Computed values

1. tetragonal NbZrO4 (P4/mmm), shear strain of +3.38% between the [110] and [001] directions: PBEsol average distance from each atom to its closest neighbor 2.143 Å, d_min(O–first shell) 2.138 Å, maximum first-shell O–neighbour separation r_max 2.544 Å
2. orthorhombic AlPTe4 (I222): PBE+D3(BJ) density ρ 5.168 g/cc, average distance from each atom to its closest neighbor 2.539 Å, a-axis lattice constant 6.090 Å, b 6.348 Å, cell length c 9.449 Å, average of the 2 shortest interatomic distances from the Te site 2.585 Å
3. tetragonal Ga2FeTe4 (P-42m), under biaxial strain of +2% in the (001) plane: PBEsol (remark: not the ground state) mean atomic volume 29.7 Å³/atom
4. CuInF4 (R-3m): PBEsol a-axis lattice constant 3.791 Å, cell length c 17.58 Å, density ρ 5.792 g/cc, average distance from each atom to its closest neighbor 2.192 Å